VMo (Fd-3m), (001) surface, 10.6 Å film | r2SCAN meta-GGA | work function φ 3.57 eV
delafossite YCuO2 (R-3m), Hf substituting for Y, 1 in 7 | HSE06 hybrid DFT | calculated maximum gap around the Fermi energy 3.658 eV | calculated E$_{gap}$ (HOMO-LUMO) 0.000 eV; vs lab value: undoped YCuO2 (phase not stated): optical gap = 3.5 eV
rhombohedral palladium gold antimonide (Pd$_3$AuSb$_8$) (R$\bar{3}$, #148), Pb-on-Sb substitution (next to 1 Au, 2 Pd and 1 Sb), 1 out of 16 | DFT (PBEsol) | ΔE$_{sub}$ 0.45 eV
AgSbH6 (Fm-3m) | HLE17 | calculated energy gap 0.00 eV
Sr3Au2Ga4 (C2/m), (010) surface, 4.5 Å film | r2SCAN meta-GGA | E$_{surf}$ 0.84 J/m2
ScGaAl2N4 (Cmmm), Si substituting for Ga, 1 in 4 | DFT (PBEsol) | calculated E$_{gap}$ (HOMO-LUMO) 0.000 eV
orthorhombic cobalt tellurite (Pnma, #62), (001) face, 10.5 Å thick | HISS (remark: not the ground state) | calculated energy gap 4.81 eV
monoclinic scandium indium gallium oxide (ScIn$_2$GaO$_6$) (Cm, #8), neutral O self-interstitial, 30 atoms/cell | HSE06 hybrid DFT | calculated maximum gap around the Fermi energy 3.703 eV | calculated E$_{gap}$ (HOMO-LUMO) 3.703 eV
triclinic CuAuB$_2$S$_4$ (P1, #1) | r2SCAN meta-GGA | density 5.033 g/cm³ | avg. NN distance r$_{NN}$ 1.940 Å | unit-cell parameter a 4.184 Å | lattice parameter b 4.717 Å | unit cell dimension c 6.869 Å | mean Cu–neighbor distance (5 nearest neighbors) 2.386 Å
tetragonal lanthanum platinum antimonide (LaPt$_3$Sb) (I4mm, #107), (100) face, 8.3 Å thick | DFT (PBEsol) | work function φ 3.89 eV
trigonal Pt$_5$S$_5$Se$_4$Te (P3m1, #156) | r2SCAN+D3(BJ) | unit-cell parameter a 3.669 Å | unit cell dimension c 25.79 Å
rhombohedral hafnium nitride (Hf$_4$N$_3$) (R3m, #160), Ti-on-Hf substitution (site 2 of 4), 1 out of 16 | PET-OMat-S (machine-learned potential) | ΔE$_{sub}$ 0.00 eV